Computed values

Compound & Symmetry & System & Theory & Remark & Result \\
\hline
corundum (Al2O3) & - & Ni_Al center, overall spin moment 2 μB when the defect charge is -1, 1 μB when it is -2 & HISS & such values missed their lab check & emission width at 0 K (hole capture at charge -2) 0.70 eV \\
β-Si3N4 & - & Si_N-H_i pair, N site with 3 Si ligands, mean bond length 1.74 Å, net spin moment 1 μB when the charge is -1 and 0 μB when it is -2, metastable geometry at charge -1 & DFT-HSE06 & one charge is never the lowest (negative U); the pair isn't bound at some charges; such values missed their lab check & emission width at 0 K (electron capture at charge -1) 0.67 eV; emission width at 0 K (hole capture at charge -2) 0.54 eV \\
diamond cubic Si & Fd-3m & Pt on Si's site next to Se on Si's site, net spin 1 μB at charge +1 and 2 μB at charge 0 & DFT-r2SCAN & the spin is unsure; such values missed their lab check & emission width at 0 K (electron capture at charge +1) 0.09 eV; emission width at 0 K (hole capture at charge 0) 0.07 eV \\
4H-SiC & - & C_Si-F_i pair, hexagonal Si site, spin moment 0 μB in charge state +1 and 1 μB in charge state 0 & DFT-r2SCAN & one charge is never the lowest (negative U); such values missed their lab check & emission width at 0 K (electron capture at charge +1) 0.46 eV; emission width at 0 K (hole capture at charge 0) 0.45 eV \\
monoclinic HfO2 & P2_1/c & Mg_Hf-V_O pair, O site with 3 Hf ligands, mean bond length 2.08 Å, net spin moment 1 μB when the charge is -1 and 0 μB when it is -2, metastable geometry at charge -2 & DFT-HSE06 & the host also self-traps holes; such values missed their lab check & emission width at 0 K (hole capture at charge -2) 0.51 eV \\
monoclinic ZrO2 & - & Ti_Zr center, overall spin moment 0 μB when the defect charge is 0, 1 μB when it is -1 & DFT-HSE06 & the host also self-traps holes; such values missed their lab check & emission width at 0 K (hole capture at charge -1) 0.56 eV \\